Crystal & Space group & Case & Functional & Remark & Result \\
\hline
GeSiO4 & P2/c & (001) surface, 9.3 Å film & DFT (PBE) & - & surface energy 1.17 J/m2 \\
Pb$_2$Se$_2$SnTe & C2/m & Ga-for-Sn substitution, 1 in 5 & DFT (PBEsol) & doubtful & substitution energy 0.31 eV \\
AsK$_4$PZn & R3m & - & DFT (r2SCAN) & - & lattice constant a 5.684 Å; lattice constant c 26.48 Å \\
CNNb$_2$ & C2/m & (100) face, 6.7 Å film & DFT (PBE) & - & surface energy 1.39 J/m2 \\
AlP & - & (110) film, about 8 Å thick, with N for the outermost P & hybrid DFT (HSE06) & - & calculated smallest direct gap 1.387 eV \\
CuPt-ordered GaAlAs2 & R3m & (11-20) surface, 12.0 Å film & HSE06@PBE & - & calculated smallest direct gap 1.924 eV \\
Ti2Ag & I4/mmm & (110) surface, 4.0 Å film & EAM (force field) & - & surface energy 1.31 J/m2 \\
BiSbSe$_3$ & Cc & (010) face, 11.2 Å film & HSE06@PBE & - & calculated smallest direct gap 1.541 eV \\
Si$_4$TiV & P2/c & - & DFT (r2SCAN) & doubtful: it includes the strain energy of another functional's geometry & energy of formation -0.47 eV/atom \\
FeSi-type SbZr & - & (001) face, 11.2 Å film & BLYP & doubtful: it includes the strain energy of another functional's geometry & surface energy 0.58 J/m2 \\
Se$_8$Sn$_3$Zr & P$\bar{3}$m1 & I-for-Se substitution (next to 3 Sn), 1 in 24 & PET-OMAD-S+D3(BJ) (machine-learned potential) & - & substitution energy -0.61 eV \\
Hg$_2$IP & R3m & - & PBE+D3(BJ) & - & energy of formation -0.12 eV/atom \\